First-principles data

transition-state theory on rev-vdW-DF2//r2SCAN+rVV10 (no better than guessing on published processes) run on Cu2O(100) with 5.6 bridging OH per nm² (a model of copper's native oxide) versus amorphous SiO2 with 4.1 OH per nm², initial uptake of tricarbonyl(trimethylenemethane)ruthenium after the inhibitor aniline (100 Pa; a full layer wherever it stays), precursor at 10 Pa (remark: this method missed its lab check on sticking probabilities; first steps on ideal surfaces, not a film's selectivity; one patch of a glass that a learned potential made; the limits are for a further step that takes 1 s or no time; the reference surface relaxed to a lower form; the slab has a lower form; this approach missed its lab check on selectivity; uptake on oxidised Cu may be too low) finished: lower bound on log₁₀(r_Cu,ox/r_SiO2) for oxidized Cu at 250 °C = -34.6, lower bound on log₁₀(r_Cu,ox/r_SiO2) for oxidized Cu at 350 °C = -28.9, upper bound of the log10 uptake-rate ratio of oxidised Cu to SiO2 at 250 °C = -32.2, upper bound of the log10 uptake-rate ratio of oxidised Cu to SiO2 at 350 °C = -24.9